Calculated properties

r²SCAN+rVV10 run on bare GaN(10-10), etch step CHF3(g) → CF2 (near the surface, with no covalent bond to it) + F (on 1 Ga) + H (on 1 N) (CHF3 breaking its C-F bond), 0.99 nm² cell finished: scissile F–C bond length in the transition structure = 1.73 Å, lower bound on the magnitude of the TS imaginary frequency = 765 cm-1